DFT results

Al4ScLa in Pmma, no. 51, 2/2 SL by PBEsol => density of states within about 0.4 eV of the Fermi energy 0.567 states/eV per atom
GaAlZnV in I-4m2, no. 119, 3/3 SL by PBEsol => density of states within about 0.4 eV of the Fermi energy 0.575 states/eV per atom
GaAlV6 in Pm-3, no. 200, 1/1 SL by AM05 => density of states within about 0.4 eV of the Fermi energy 1.474 states/eV per atom, max. atomic spin moment ms 0.000 Bohr magnetons
BiSnNiSb in Pm, no. 6, 1/1 SL by HSE06 => density of states within about 0.4 eV of the Fermi energy 0.390 states/eV per atom
Zr2WAu in P4/mmm by r2SCAN => density of states within about 0.4 eV of the Fermi energy 0.762 states/eV per atom
NaPoSeS in I-4m2, no. 119, 1/1 SL by HSE06 (remark: doubtful) => density of states within about 0.4 eV of the Fermi energy 0.166 states/eV per atom
Cu3NiPt4 in P4/mmm, no. 123 by HSE06 => density of states within about 0.4 eV of the Fermi energy 0.440 states/eV per atom, electron spin polarization in an energy window around EF -11.59 %, max. atomic spin moment ms 1.334 Bohr magnetons
MnCu4ZnIn2 in P4/mmm by r2SCAN => density of states within about 0.4 eV of the Fermi energy 0.305 states/eV per atom, electron spin polarization in an energy window around EF -21.96 %, max. atomic spin moment ms 3.892 Bohr magnetons
Ag2CaGe2 in I4/mmm, no. 139 by MGGAC => density of states within about 0.4 eV of the Fermi energy 0.292 states/eV per atom
RuNbO4 in Cmmm, no. 65, 1/1 SL by r2SCAN => density of states within about 0.4 eV of the Fermi energy 0.644 states/eV per atom
Ag2ZnCdInGa in Pm, 1 + 1 superlattice by HSEsol => density of states within about 0.4 eV of the Fermi energy 0.233 states/eV per atom
Sc2AsS in R-3m by MS2 => density of states within about 0.4 eV of the Fermi energy 0.368 states/eV per atom